DFT results

We ran rVV10 on a P_{C} center (next to 3 Nb and 3 Zr) in C4Nb3Zr (R-3m) (25% P) and found that its density of states N(E) averaged over approximately EF ± 0.4 eV is 0.418 states/eV per atom.
When Pd substituting for Ag in Ag (Fm-3m) (3.7% Pd) is calculated with r2SCAN meta-GGA (remark: doubtful), the density of states N(E) averaged over approximately EF ± 0.4 eV is 0.322 states/eV per atom.
When a neutral V_{Te} center (6-fold site) in Sb2Te3 (R-3m) (35-atom cell, Te-rich) is calculated with MACE-MPA-0+D3(BJ) (machine-learned potential), the ΔEf is 1.6 eV.
When Bi2S3 (R-3m) is calculated with rev-vdW-DF2 (remark: doubtful: it includes the strain energy of another functional's geometry), the formation enthalpy is -0.5 eV atom⁻¹. In the lab, Bi2S3 (orthorhombic, Pnma) shows a formation enthalpy of -143.1 kJ/mol, or -0.2966 eV/atom (298 K).
We ran MACE-MPA-0 (machine-learned potential) on GeO4Ti (010) (Cmmm) (13.0 Å film) and found that its surface energy per unit area is 0.7 J/m^2.
When Al substituting for Si (site 2 of 2) in HfZrSi2O8 (I-4m2) (1 in 6) is calculated with GGA-PBE, the unit-cell parameter a is 6.657 Å, the c-axis length is 6.073 Å, the average distance from the dopant site to its 4 nearest neighbors is 1.742 Å and the volumetric strain based on volume per atom is 1.175 %.
When a (11-20)-oriented slab of C2TiW (about 8 Å thick ({110} on the underlying cubic axes)) is calculated with GGA-PBEsol, the density of states N(E) averaged over approximately EF ± 0.2 eV is 0.510 states/eV per atom.
We ran r2SCAN meta-GGA on Mg2SSe (11-20) (R-3m) (3.8 Å film) (remark: doubtful: it includes the strain energy of another functional's geometry) and found that its surface energy per unit area is 0.6 J/m^2.